Relaxed structures from a DFT study of these cases:
- a 2-atom Sn cluster on bare wurtzite ZnO(10-10)
- a single Sn adatom on bare wurtzite ZnO(10-10)
- a 3-atom Sn cluster on bare wurtzite ZnO(10-10)
- a 4-atom Sn cluster on bare wurtzite ZnO(10-10)

They can include metastable forms and reference structures, such as a clean host or a free molecule. Learned potentials proposed many of the starting structures, and made any amorphous part.

A slab (O64SnZn64), relaxed in r2SCAN+rVV10 with the first 64 atoms held:
129
Lattice="12.9027 0 0 0 10.3924 0 0 0 27.8" pbc="T T F"
O 1.607 1.972 2
O 4.833 1.972 2
O 8.059 1.972 2
O 11.284 1.972 2
O 1.607 7.168 2
O 4.833 7.168 2
O 8.059 7.168 2
O 11.284 7.168 2
Zn 1.607 0.163 2.344
Zn 4.833 0.163 2.344
Zn 8.059 0.163 2.344
Zn 11.284 0.163 2.344
Zn 1.607 5.359 2.344
Zn 4.833 5.359 2.344
Zn 8.059 5.359 2.344
Zn 11.284 5.359 2.344
Zn 3.22 2.578 2.815
Zn 6.446 2.578 2.815
Zn 9.671 2.578 2.815
Zn 12.897 2.578 2.815
Zn 3.22 7.774 2.815
Zn 6.446 7.774 2.815
Zn 9.671 7.774 2.815
Zn 12.897 7.774 2.815
O 3.22 4.541 2.964
O 6.446 4.541 2.964
O 9.671 4.541 2.964
O 12.897 4.541 2.964
O 3.22 9.737 2.964
O 6.446 9.737 2.964
O 9.671 9.737 2.964
O 12.897 9.737 2.964
O 3.22 1.941 4.765
O 6.446 1.941 4.765
O 9.671 1.941 4.765
O 12.897 1.941 4.765
O 3.22 7.137 4.765
O 6.446 7.137 4.765
O 9.671 7.137 4.765
O 12.897 7.137 4.765
Zn 3.22 5.179 4.878
Zn 6.446 5.179 4.878
Zn 9.671 5.179 4.878
Zn 12.897 5.179 4.878
Zn 3.22 10.376 4.878
Zn 6.446 10.376 4.878
Zn 9.671 10.376 4.878
Zn 12.897 10.376 4.878
Zn 1.607 2.556 5.675
Zn 4.833 2.556 5.675
Zn 8.059 2.556 5.675
Zn 11.284 2.556 5.675
Zn 1.607 7.752 5.675
Zn 4.833 7.752 5.675
Zn 8.059 7.752 5.675
Zn 11.284 7.752 5.675
O 1.607 4.53 5.758
O 4.833 4.53 5.758
O 8.059 4.53 5.758
O 11.284 4.53 5.758
O 1.607 9.726 5.758
O 4.833 9.726 5.758
O 8.059 9.726 5.758
O 11.284 9.726 5.758
O 1.569 7.12 7.532
O 4.867 7.126 7.539
O 1.591 1.942 7.564
O 4.85 1.942 7.562
O 8.051 1.922 7.568
O 11.286 1.92 7.565
Zn 1.593 5.156 7.639
Zn 4.846 5.16 7.638
Zn 8.058 5.169 7.641
Zn 11.292 5.173 7.643
O 8.046 7.15 7.59
O 11.316 7.153 7.596
Zn 1.548 10.367 7.602
Zn 4.889 10.37 7.599
Zn 8.047 10.335 7.662
Zn 11.287 10.331 7.66
Zn 3.221 2.604 8.396
Zn 9.671 2.576 8.442
Zn 3.209 7.749 8.361
O 3.222 9.72 8.385
Zn 6.454 2.585 8.468
Zn 12.883 2.591 8.461
O 3.221 4.539 8.521
O 9.674 4.54 8.544
Zn 0.041 7.763 8.547
Zn 6.421 7.774 8.508
Zn 9.682 7.776 8.459
O 6.452 4.545 8.571
O 12.893 4.549 8.579
O 0.005 9.735 8.604
O 6.424 9.743 8.621
O 9.665 9.738 8.579
O 3.194 7.129 10.187
Zn 3.221 10.388 10.165
O 3.238 1.938 10.313
O 0.001 1.909 10.372
O 6.411 1.913 10.391
O 9.669 1.938 10.367
O 6.381 7.195 10.446
O 9.682 7.152 10.39
Zn 0.021 5.218 10.531
Zn 3.205 5.196 10.456
Zn 6.441 5.212 10.511
Zn 9.674 5.175 10.491
O 0.113 7.201 10.485
Zn 0.018 10.332 10.542
Zn 9.664 10.361 10.535
Zn 6.38 10.338 10.567
Zn 1.616 2.747 10.955
Zn 8.042 2.749 10.966
Zn 4.818 2.804 10.97
Zn 11.294 2.766 10.963
Zn 8.055 7.949 11.001
Zn 11.327 7.924 11.017
Zn 4.691 7.774 11.201
O 1.627 4.546 11.316
O 4.817 4.607 11.314
O 8.053 4.565 11.296
O 11.296 4.579 11.299
O 1.74 9.816 11.323
O 8.021 9.768 11.346
O 11.294 9.751 11.339
Zn 1.776 7.743 11.418
O 4.662 9.733 11.377
Sn 3.119 9.601 13.007

A slab (O64SnZn64, net moment 0.2 μB), relaxed in r2SCAN+rVV10 with the first 64 atoms held:
129
Lattice="12.9027 0 0 0 10.3924 0 0 0 27.8" pbc="T T F"
O 1.607 1.972 2
O 4.833 1.972 2
O 8.059 1.972 2
O 11.284 1.972 2
O 1.607 7.168 2
O 4.833 7.168 2
O 8.059 7.168 2
O 11.284 7.168 2
Zn 1.607 0.163 2.344
Zn 4.833 0.163 2.344
Zn 8.059 0.163 2.344
Zn 11.284 0.163 2.344
Zn 1.607 5.359 2.344
Zn 4.833 5.359 2.344
Zn 8.059 5.359 2.344
Zn 11.284 5.359 2.344
Zn 3.22 2.578 2.815
Zn 6.446 2.578 2.815
Zn 9.671 2.578 2.815
Zn 12.897 2.578 2.815
Zn 3.22 7.774 2.815
Zn 6.446 7.774 2.815
Zn 9.671 7.774 2.815
Zn 12.897 7.774 2.815
O 3.22 4.541 2.964
O 6.446 4.541 2.964
O 9.671 4.541 2.964
O 12.897 4.541 2.964
O 3.22 9.737 2.964
O 6.446 9.737 2.964
O 9.671 9.737 2.964
O 12.897 9.737 2.964
O 3.22 1.941 4.765
O 6.446 1.941 4.765
O 9.671 1.941 4.765
O 12.897 1.941 4.765
O 3.22 7.137 4.765
O 6.446 7.137 4.765
O 9.671 7.137 4.765
O 12.897 7.137 4.765
Zn 3.22 5.179 4.878
Zn 6.446 5.179 4.878
Zn 9.671 5.179 4.878
Zn 12.897 5.179 4.878
Zn 3.22 10.376 4.878
Zn 6.446 10.376 4.878
Zn 9.671 10.376 4.878
Zn 12.897 10.376 4.878
Zn 1.607 2.556 5.675
Zn 4.833 2.556 5.675
Zn 8.059 2.556 5.675
Zn 11.284 2.556 5.675
Zn 1.607 7.752 5.675
Zn 4.833 7.752 5.675
Zn 8.059 7.752 5.675
Zn 11.284 7.752 5.675
O 1.607 4.53 5.758
O 4.833 4.53 5.758
O 8.059 4.53 5.758
O 11.284 4.53 5.758
O 1.607 9.726 5.758
O 4.833 9.726 5.758
O 8.059 9.726 5.758
O 11.284 9.726 5.758
O 1.602 1.925 7.574
O 4.84 1.924 7.574
O 8.054 1.949 7.575
O 11.29 1.95 7.575
Zn 1.612 5.16 7.636
Zn 4.829 5.159 7.636
Zn 8.038 5.16 7.629
Zn 11.306 5.16 7.628
O 1.601 7.141 7.579
O 4.838 7.14 7.578
O 8.032 7.133 7.558
O 11.312 7.133 7.558
Zn 8.012 10.376 7.594
Zn 11.332 10.377 7.594
Zn 1.608 10.341 7.652
Zn 4.835 10.341 7.652
Zn 3.221 2.577 8.447
Zn 9.672 2.639 8.405
Zn 9.672 7.748 8.379
O 9.672 9.719 8.428
Zn 0.004 2.592 8.462
Zn 6.439 2.59 8.463
O 9.672 4.58 8.542
Zn 3.22 7.778 8.452
Zn 6.444 7.785 8.466
Zn 12.897 7.786 8.469
O 3.22 4.538 8.561
O 6.44 4.549 8.576
O 0.001 4.551 8.576
O 3.221 9.74 8.595
O 6.469 9.752 8.622
O 12.876 9.753 8.621
Zn 9.673 0.077 10.165
O 9.674 1.995 10.347
O 9.672 7.184 10.289
O 3.221 1.945 10.378
O 6.481 1.944 10.402
O 12.865 1.947 10.401
O 3.219 7.148 10.382
O 6.457 7.192 10.408
O 12.881 7.196 10.412
Zn 0.007 5.211 10.503
Zn 3.221 5.174 10.5
Zn 6.434 5.207 10.504
Zn 9.672 5.215 10.466
Zn 3.221 10.377 10.54
Zn 6.464 10.385 10.535
Zn 12.884 10.388 10.532
Zn 1.603 2.767 10.987
Zn 4.84 2.764 10.988
Zn 8.065 2.836 10.994
Zn 11.282 2.839 10.995
Zn 1.623 7.972 11.012
Zn 4.815 7.971 11.012
Zn 8.085 7.877 11.074
Zn 11.253 7.878 11.088
O 1.604 4.579 11.329
O 4.836 4.577 11.329
O 8.067 4.644 11.331
O 11.277 4.647 11.332
O 1.58 9.786 11.372
O 4.863 9.785 11.372
O 8.218 9.788 11.384
O 11.131 9.794 11.382
Sn 9.678 9.75 13.009

A slab (O64SnZn64), relaxed in r2SCAN+rVV10 with the first 64 atoms held:
129
Lattice="12.9027 0 0 0 10.3924 0 0 0 27.8" pbc="T T F"
O 1.607 1.972 2
O 4.833 1.972 2
O 8.059 1.972 2
O 11.284 1.972 2
O 1.607 7.168 2
O 4.833 7.168 2
O 8.059 7.168 2
O 11.284 7.168 2
Zn 1.607 0.163 2.344
Zn 4.833 0.163 2.344
Zn 8.059 0.163 2.344
Zn 11.284 0.163 2.344
Zn 1.607 5.359 2.344
Zn 4.833 5.359 2.344
Zn 8.059 5.359 2.344
Zn 11.284 5.359 2.344
Zn 3.22 2.578 2.815
Zn 6.446 2.578 2.815
Zn 9.671 2.578 2.815
Zn 12.897 2.578 2.815
Zn 3.22 7.774 2.815
Zn 6.446 7.774 2.815
Zn 9.671 7.774 2.815
Zn 12.897 7.774 2.815
O 3.22 4.541 2.964
O 6.446 4.541 2.964
O 9.671 4.541 2.964
O 12.897 4.541 2.964
O 3.22 9.737 2.964
O 6.446 9.737 2.964
O 9.671 9.737 2.964
O 12.897 9.737 2.964
O 3.22 1.941 4.765
O 6.446 1.941 4.765
O 9.671 1.941 4.765
O 12.897 1.941 4.765
O 3.22 7.137 4.765
O 6.446 7.137 4.765
O 9.671 7.137 4.765
O 12.897 7.137 4.765
Zn 3.22 5.179 4.878
Zn 6.446 5.179 4.878
Zn 9.671 5.179 4.878
Zn 12.897 5.179 4.878
Zn 3.22 10.376 4.878
Zn 6.446 10.376 4.878
Zn 9.671 10.376 4.878
Zn 12.897 10.376 4.878
Zn 1.607 2.556 5.675
Zn 4.833 2.556 5.675
Zn 8.059 2.556 5.675
Zn 11.284 2.556 5.675
Zn 1.607 7.752 5.675
Zn 4.833 7.752 5.675
Zn 8.059 7.752 5.675
Zn 11.284 7.752 5.675
O 1.607 4.53 5.758
O 4.833 4.53 5.758
O 8.059 4.53 5.758
O 11.284 4.53 5.758
O 1.607 9.726 5.758
O 4.833 9.726 5.758
O 8.059 9.726 5.758
O 11.284 9.726 5.758
O 8.028 1.933 7.531
O 4.831 7.103 7.543
O 11.304 7.119 7.537
O 1.615 1.936 7.574
O 4.865 1.956 7.587
O 11.299 1.951 7.558
Zn 8.01 5.155 7.617
Zn 11.297 5.157 7.614
O 1.6 7.119 7.569
O 8.052 7.12 7.551
Zn 1.613 10.343 7.644
Zn 4.833 10.37 7.641
Zn 8.039 10.361 7.629
Zn 11.308 10.37 7.633
Zn 1.591 5.145 7.668
Zn 4.853 5.13 7.669
Zn 9.634 2.511 8.435
Zn 0.001 2.595 8.446
Zn 3.231 7.749 8.445
Zn 6.44 7.798 8.434
Zn 9.675 7.838 8.36
Zn 3.24 2.583 8.454
O 9.655 4.49 8.473
Zn 12.891 7.753 8.468
O 3.226 9.718 8.547
O 6.44 9.753 8.548
O 9.676 9.773 8.496
Zn 6.49 2.54 8.553
O 3.214 4.542 8.576
O 6.471 4.515 8.633
O 12.859 4.554 8.627
O 12.901 9.721 8.561
Zn 9.699 5.287 10.207
O 9.835 7.213 10.21
O 9.6 1.847 10.276
O 6.34 7.144 10.281
O 6.577 1.894 10.45
O 3.24 1.951 10.374
O 12.893 1.988 10.373
O 3.212 7.11 10.37
O 12.876 7.095 10.401
Zn 0.009 0.012 10.488
Zn 3.223 5.143 10.542
Zn 6.424 5.197 10.543
Zn 6.524 10.279 10.531
Zn 9.601 10.269 10.473
Zn 3.225 10.372 10.487
Zn 12.789 5.136 10.594
Zn 11.189 2.611 10.943
Zn 4.92 2.653 11.013
Zn 1.634 2.767 10.986
Zn 1.6 7.931 10.969
Zn 4.806 8.003 10.966
Zn 11.332 8.071 10.979
Zn 8.087 7.589 11.112
O 4.85 4.482 11.326
O 1.552 4.577 11.34
O 8.077 9.466 11.275
O 1.607 9.748 11.288
O 4.84 9.809 11.326
O 11.283 9.87 11.331
O 11.041 4.457 11.406
Zn 8.141 2.461 11.516
O 8.159 5.532 11.483
Sn 9.221 4.458 12.981

A slab (O64SnZn64), relaxed in PBEsol with the first 64 atoms held:
129
Lattice="12.9027 0 0 0 10.3924 0 0 0 27.8" pbc="T T F"
O 1.607 1.972 2
O 4.833 1.972 2
O 8.059 1.972 2
O 11.284 1.972 2
O 1.607 7.168 2
O 4.833 7.168 2
O 8.059 7.168 2
O 11.284 7.168 2
Zn 1.607 0.163 2.344
Zn 4.833 0.163 2.344
Zn 8.059 0.163 2.344
Zn 11.284 0.163 2.344
Zn 1.607 5.359 2.344
Zn 4.833 5.359 2.344
Zn 8.059 5.359 2.344
Zn 11.284 5.359 2.344
Zn 3.22 2.578 2.815
Zn 6.446 2.578 2.815
Zn 9.671 2.578 2.815
Zn 12.897 2.578 2.815
Zn 3.22 7.774 2.815
Zn 6.446 7.774 2.815
Zn 9.671 7.774 2.815
Zn 12.897 7.774 2.815
O 3.22 4.541 2.964
O 6.446 4.541 2.964
O 9.671 4.541 2.964
O 12.897 4.541 2.964
O 3.22 9.737 2.964
O 6.446 9.737 2.964
O 9.671 9.737 2.964
O 12.897 9.737 2.964
O 3.22 1.941 4.765
O 6.446 1.941 4.765
O 9.671 1.941 4.765
O 12.897 1.941 4.765
O 3.22 7.137 4.765
O 6.446 7.137 4.765
O 9.671 7.137 4.765
O 12.897 7.137 4.765
Zn 3.22 5.179 4.878
Zn 6.446 5.179 4.878
Zn 9.671 5.179 4.878
Zn 12.897 5.179 4.878
Zn 3.22 10.376 4.878
Zn 6.446 10.376 4.878
Zn 9.671 10.376 4.878
Zn 12.897 10.376 4.878
Zn 1.607 2.556 5.675
Zn 4.833 2.556 5.675
Zn 8.059 2.556 5.675
Zn 11.284 2.556 5.675
Zn 1.607 7.752 5.675
Zn 4.833 7.752 5.675
Zn 8.059 7.752 5.675
Zn 11.284 7.752 5.675
O 1.607 4.53 5.758
O 4.833 4.53 5.758
O 8.059 4.53 5.758
O 11.284 4.53 5.758
O 1.607 9.726 5.758
O 4.833 9.726 5.758
O 8.059 9.726 5.758
O 11.284 9.726 5.758
O 1.574 7.126 7.545
O 1.595 1.944 7.573
O 4.844 1.944 7.572
O 8.052 1.923 7.575
O 11.286 1.923 7.572
Zn 1.591 5.157 7.638
Zn 4.847 5.161 7.638
Zn 8.062 5.164 7.642
Zn 11.288 5.169 7.644
O 4.862 7.132 7.552
O 8.055 7.146 7.587
O 11.308 7.149 7.593
Zn 1.554 10.369 7.604
Zn 4.882 10.371 7.602
Zn 8.051 10.337 7.662
Zn 11.285 10.335 7.659
Zn 3.219 2.616 8.411
Zn 3.21 7.745 8.385
O 3.221 9.72 8.422
Zn 6.454 2.589 8.469
Zn 9.671 2.578 8.452
Zn 12.884 2.594 8.465
O 3.221 4.556 8.544
Zn 0.024 7.772 8.526
Zn 6.437 7.78 8.488
Zn 9.682 7.779 8.462
O 6.452 4.55 8.581
O 9.674 4.542 8.563
O 12.893 4.554 8.589
O 0.008 9.745 8.621
O 6.422 9.749 8.635
O 9.666 9.742 8.598
Zn 3.215 0.021 10.189
O 3.203 7.152 10.249
O 3.23 1.956 10.348
O 0.005 1.926 10.393
O 6.414 1.925 10.406
O 9.669 1.941 10.384
O 9.684 7.15 10.398
O 6.419 7.191 10.431
Zn 0.006 5.217 10.535
Zn 3.21 5.203 10.479
Zn 6.45 5.208 10.52
Zn 9.675 5.176 10.511
O 0.076 7.2 10.469
Zn 0.003 10.358 10.548
Zn 6.405 10.362 10.57
Zn 9.666 10.37 10.554
Zn 1.608 2.8 10.954
Zn 4.825 2.836 10.961
Zn 8.046 2.774 10.966
Zn 11.289 2.786 10.965
Zn 8.075 7.977 10.996
Zn 11.307 7.959 11.008
Zn 4.759 7.825 11.124
O 4.823 4.63 11.346
O 8.056 4.58 11.335
O 11.293 4.591 11.339
Zn 1.71 7.791 11.335
O 1.622 4.593 11.354
O 1.734 9.82 11.372
O 4.668 9.753 11.42
O 8.025 9.785 11.387
O 11.297 9.774 11.383
Sn 3.137 9.59 13.024

A slab (O64SnZn64), relaxed in rev-vdW-DF2 with the first 64 atoms held:
129
Lattice="12.9027 0 0 0 10.3924 0 0 0 27.8" pbc="T T F"
O 1.607 1.972 2
O 4.833 1.972 2
O 8.059 1.972 2
O 11.284 1.972 2
O 1.607 7.168 2
O 4.833 7.168 2
O 8.059 7.168 2
O 11.284 7.168 2
Zn 1.607 0.163 2.344
Zn 4.833 0.163 2.344
Zn 8.059 0.163 2.344
Zn 11.284 0.163 2.344
Zn 1.607 5.359 2.344
Zn 4.833 5.359 2.344
Zn 8.059 5.359 2.344
Zn 11.284 5.359 2.344
Zn 3.22 2.578 2.815
Zn 6.446 2.578 2.815
Zn 9.671 2.578 2.815
Zn 12.897 2.578 2.815
Zn 3.22 7.774 2.815
Zn 6.446 7.774 2.815
Zn 9.671 7.774 2.815
Zn 12.897 7.774 2.815
O 3.22 4.541 2.964
O 6.446 4.541 2.964
O 9.671 4.541 2.964
O 12.897 4.541 2.964
O 3.22 9.737 2.964
O 6.446 9.737 2.964
O 9.671 9.737 2.964
O 12.897 9.737 2.964
O 3.22 1.941 4.765
O 6.446 1.941 4.765
O 9.671 1.941 4.765
O 12.897 1.941 4.765
O 3.22 7.137 4.765
O 6.446 7.137 4.765
O 9.671 7.137 4.765
O 12.897 7.137 4.765
Zn 3.22 5.179 4.878
Zn 6.446 5.179 4.878
Zn 9.671 5.179 4.878
Zn 12.897 5.179 4.878
Zn 3.22 10.376 4.878
Zn 6.446 10.376 4.878
Zn 9.671 10.376 4.878
Zn 12.897 10.376 4.878
Zn 1.607 2.556 5.675
Zn 4.833 2.556 5.675
Zn 8.059 2.556 5.675
Zn 11.284 2.556 5.675
Zn 1.607 7.752 5.675
Zn 4.833 7.752 5.675
Zn 8.059 7.752 5.675
Zn 11.284 7.752 5.675
O 1.607 4.53 5.758
O 4.833 4.53 5.758
O 8.059 4.53 5.758
O 11.284 4.53 5.758
O 1.607 9.726 5.758
O 4.833 9.726 5.758
O 8.059 9.726 5.758
O 11.284 9.726 5.758
O 1.591 1.943 7.59
O 4.848 1.943 7.589
O 8.052 1.924 7.595
O 11.286 1.922 7.591
O 1.572 7.124 7.562
O 4.864 7.129 7.568
O 8.049 7.151 7.614
O 11.313 7.154 7.62
Zn 1.549 10.356 7.629
Zn 4.887 10.358 7.627
Zn 1.59 5.146 7.663
Zn 4.848 5.149 7.663
Zn 8.06 5.158 7.668
Zn 11.29 5.162 7.67
Zn 8.051 10.326 7.691
Zn 11.286 10.323 7.688
Zn 3.211 7.727 8.443
Zn 3.22 2.591 8.466
Zn 6.454 2.573 8.531
Zn 9.671 2.563 8.51
Zn 12.883 2.579 8.525
Zn 9.682 7.765 8.524
O 3.222 9.716 8.463
O 3.221 4.544 8.592
O 6.452 4.547 8.64
O 9.673 4.541 8.618
O 12.893 4.552 8.648
Zn 0.035 7.752 8.602
Zn 6.425 7.763 8.565
O 0.007 9.738 8.677
O 6.423 9.745 8.692
O 9.667 9.741 8.655
O 3.197 7.139 10.305
Zn 3.217 10.361 10.26
O 3.235 1.928 10.408
O 0 1.909 10.46
O 6.414 1.911 10.478
O 9.669 1.932 10.457
Zn 3.206 5.182 10.542
O 9.682 7.147 10.476
O 6.391 7.188 10.523
Zn 0.014 5.2 10.618
Zn 6.443 5.194 10.599
Zn 9.674 5.161 10.585
O 0.1 7.193 10.562
Zn 0.01 10.325 10.633
Zn 9.666 10.347 10.634
Zn 6.396 10.332 10.657
Zn 1.615 2.745 11.093
Zn 8.044 2.743 11.112
Zn 4.818 2.794 11.105
Zn 11.291 2.756 11.11
Zn 8.06 7.936 11.147
Zn 11.32 7.916 11.161
Zn 4.715 7.766 11.328
O 8.054 4.57 11.444
O 11.293 4.581 11.449
O 1.627 4.558 11.459
O 4.816 4.609 11.454
Zn 1.748 7.727 11.532
O 4.663 9.738 11.527
O 1.741 9.814 11.475
O 8.024 9.767 11.499
O 11.297 9.754 11.496
Sn 3.125 9.632 13.164

A slab (O64Sn2Zn64), relaxed in r2SCAN+rVV10 with the first 64 atoms held:
130
Lattice="12.9027 0 0 0 10.3924 0 0 0 27.8" pbc="T T F"
O 1.607 1.972 2
O 4.833 1.972 2
O 8.059 1.972 2
O 11.284 1.972 2
O 1.607 7.168 2
O 4.833 7.168 2
O 8.059 7.168 2
O 11.284 7.168 2
Zn 1.607 0.163 2.344
Zn 4.833 0.163 2.344
Zn 8.059 0.163 2.344
Zn 11.284 0.163 2.344
Zn 1.607 5.359 2.344
Zn 4.833 5.359 2.344
Zn 8.059 5.359 2.344
Zn 11.284 5.359 2.344
Zn 3.22 2.578 2.815
Zn 6.446 2.578 2.815
Zn 9.671 2.578 2.815
Zn 12.897 2.578 2.815
Zn 3.22 7.774 2.815
Zn 6.446 7.774 2.815
Zn 9.671 7.774 2.815
Zn 12.897 7.774 2.815
O 3.22 4.541 2.964
O 6.446 4.541 2.964
O 9.671 4.541 2.964
O 12.897 4.541 2.964
O 3.22 9.737 2.964
O 6.446 9.737 2.964
O 9.671 9.737 2.964
O 12.897 9.737 2.964
O 3.22 1.941 4.765
O 6.446 1.941 4.765
O 9.671 1.941 4.765
O 12.897 1.941 4.765
O 3.22 7.137 4.765
O 6.446 7.137 4.765
O 9.671 7.137 4.765
O 12.897 7.137 4.765
Zn 3.22 5.179 4.878
Zn 6.446 5.179 4.878
Zn 9.671 5.179 4.878
Zn 12.897 5.179 4.878
Zn 3.22 10.376 4.878
Zn 6.446 10.376 4.878
Zn 9.671 10.376 4.878
Zn 12.897 10.376 4.878
Zn 1.607 2.556 5.675
Zn 4.833 2.556 5.675
Zn 8.059 2.556 5.675
Zn 11.284 2.556 5.675
Zn 1.607 7.752 5.675
Zn 4.833 7.752 5.675
Zn 8.059 7.752 5.675
Zn 11.284 7.752 5.675
O 1.607 4.53 5.758
O 4.833 4.53 5.758
O 8.059 4.53 5.758
O 11.284 4.53 5.758
O 1.607 9.726 5.758
O 4.833 9.726 5.758
O 8.059 9.726 5.758
O 11.284 9.726 5.758
O 1.621 1.929 7.558
O 4.851 1.925 7.558
O 8.067 1.946 7.567
O 11.271 1.941 7.556
Zn 1.622 5.175 7.609
Zn 4.847 5.168 7.637
Zn 8.081 5.169 7.65
Zn 11.287 5.187 7.618
O 1.579 7.132 7.558
O 4.79 7.137 7.582
O 8.061 7.138 7.57
O 11.286 7.144 7.552
Zn 1.619 10.339 7.635
Zn 4.83 10.332 7.646
Zn 8.042 10.354 7.638
Zn 11.266 10.353 7.633
Zn 3.238 2.54 8.439
Zn 12.897 2.511 8.435
Zn 6.452 2.593 8.442
Zn 9.674 2.591 8.453
O 0.004 4.484 8.502
O 3.216 4.508 8.537
Zn 3.154 7.774 8.521
Zn 6.428 7.759 8.453
Zn 9.693 7.801 8.471
Zn 12.886 7.831 8.492
O 6.442 9.722 8.549
O 9.656 9.764 8.543
O 12.891 9.788 8.526
O 6.46 4.552 8.566
O 9.708 4.555 8.592
O 3.219 9.733 8.551
Zn 0.076 5.254 10.276
O 12.819 7.167 10.314
O 3.241 1.871 10.356
O 6.463 1.936 10.352
O 12.889 1.924 10.376
O 9.713 1.998 10.387
Zn 3.304 5.2 10.399
O 3.12 7.128 10.409
O 6.415 7.139 10.383
O 9.656 7.181 10.354
Zn 6.479 5.178 10.529
Zn 9.689 5.247 10.494
Zn 3.158 10.249 10.525
Zn 0 10.265 10.5
Zn 6.417 10.352 10.493
Zn 9.671 10.385 10.483
Zn 1.633 2.634 10.95
Zn 4.838 2.712 10.977
Zn 8.059 2.756 10.981
Zn 11.318 2.781 11.01
Zn 4.757 7.915 10.999
Zn 8.038 7.984 10.971
O 1.628 4.495 11.284
O 4.84 4.529 11.3
O 8.115 4.569 11.333
O 1.573 9.613 11.315
O 4.82 9.737 11.315
O 8.05 9.801 11.302
O 11.26 9.784 11.294
O 11.409 4.645 11.391
Zn 11.22 7.918 11.363
Zn 1.456 7.723 11.544
Sn 11.962 6.039 13.05
Sn 1.835 5.443 13.261

A slab (O64Sn2Zn64), relaxed in r2SCAN+rVV10 with the first 64 atoms held:
130
Lattice="12.9027 0 0 0 10.3924 0 0 0 27.8" pbc="T T F"
O 1.607 1.972 2
O 4.833 1.972 2
O 8.059 1.972 2
O 11.284 1.972 2
O 1.607 7.168 2
O 4.833 7.168 2
O 8.059 7.168 2
O 11.284 7.168 2
Zn 1.607 0.163 2.344
Zn 4.833 0.163 2.344
Zn 8.059 0.163 2.344
Zn 11.284 0.163 2.344
Zn 1.607 5.359 2.344
Zn 4.833 5.359 2.344
Zn 8.059 5.359 2.344
Zn 11.284 5.359 2.344
Zn 3.22 2.578 2.815
Zn 6.446 2.578 2.815
Zn 9.671 2.578 2.815
Zn 12.897 2.578 2.815
Zn 3.22 7.774 2.815
Zn 6.446 7.774 2.815
Zn 9.671 7.774 2.815
Zn 12.897 7.774 2.815
O 3.22 4.541 2.964
O 6.446 4.541 2.964
O 9.671 4.541 2.964
O 12.897 4.541 2.964
O 3.22 9.737 2.964
O 6.446 9.737 2.964
O 9.671 9.737 2.964
O 12.897 9.737 2.964
O 3.22 1.941 4.765
O 6.446 1.941 4.765
O 9.671 1.941 4.765
O 12.897 1.941 4.765
O 3.22 7.137 4.765
O 6.446 7.137 4.765
O 9.671 7.137 4.765
O 12.897 7.137 4.765
Zn 3.22 5.179 4.878
Zn 6.446 5.179 4.878
Zn 9.671 5.179 4.878
Zn 12.897 5.179 4.878
Zn 3.22 10.376 4.878
Zn 6.446 10.376 4.878
Zn 9.671 10.376 4.878
Zn 12.897 10.376 4.878
Zn 1.607 2.556 5.675
Zn 4.833 2.556 5.675
Zn 8.059 2.556 5.675
Zn 11.284 2.556 5.675
Zn 1.607 7.752 5.675
Zn 4.833 7.752 5.675
Zn 8.059 7.752 5.675
Zn 11.284 7.752 5.675
O 1.607 4.53 5.758
O 4.833 4.53 5.758
O 8.059 4.53 5.758
O 11.284 4.53 5.758
O 1.607 9.726 5.758
O 4.833 9.726 5.758
O 8.059 9.726 5.758
O 11.284 9.726 5.758
O 1.604 1.941 7.57
O 4.876 1.94 7.583
O 8.086 1.935 7.558
O 11.283 1.947 7.551
Zn 4.837 5.136 7.646
Zn 8.047 5.143 7.635
Zn 1.624 5.158 7.639
Zn 11.303 5.157 7.633
O 1.598 7.142 7.567
O 4.815 7.121 7.558
O 8.045 7.125 7.559
O 11.297 7.138 7.557
Zn 1.585 10.364 7.649
Zn 4.818 10.364 7.637
Zn 8.044 10.37 7.61
Zn 11.281 10.382 7.618
Zn 6.427 7.737 8.44
Zn 9.671 7.709 8.435
Zn 3.214 7.788 8.442
Zn 3.237 2.563 8.454
Zn 6.511 2.577 8.523
Zn 9.682 2.634 8.489
Zn 12.875 2.605 8.471
O 3.224 4.526 8.55
O 0.01 4.567 8.543
O 9.677 4.591 8.526
Zn 12.894 7.786 8.454
O 6.449 9.705 8.538
O 9.661 9.681 8.504
O 6.447 4.536 8.552
O 3.206 9.747 8.566
O 12.86 9.751 8.592
Zn 9.589 0.057 10.279
O 9.748 1.971 10.313
Zn 6.363 0.002 10.401
O 3.249 1.942 10.382
O 6.545 1.931 10.411
O 0.007 1.984 10.354
O 3.201 7.132 10.352
O 6.424 7.067 10.357
O 9.679 7.121 10.376
O 12.855 7.194 10.387
Zn 12.879 0.049 10.494
Zn 6.507 5.052 10.526
Zn 9.666 5.069 10.499
Zn 3.249 5.155 10.494
Zn 12.898 5.187 10.484
Zn 3.187 10.374 10.529
Zn 4.906 2.717 11
Zn 1.625 2.785 10.973
Zn 8.032 7.827 10.952
Zn 4.826 7.907 10.979
Zn 1.606 7.951 10.982
Zn 11.25 7.975 11.012
O 8.093 4.417 11.317
O 4.846 4.539 11.315
O 1.616 4.602 11.303
O 11.308 4.587 11.295
O 4.825 9.725 11.301
O 8.038 9.689 11.286
O 1.551 9.764 11.333
Zn 11.343 2.721 11.357
O 11.159 9.841 11.393
Zn 8.21 2.526 11.542
Sn 10.608 0.842 13.051
Sn 7.834 0.243 13.264
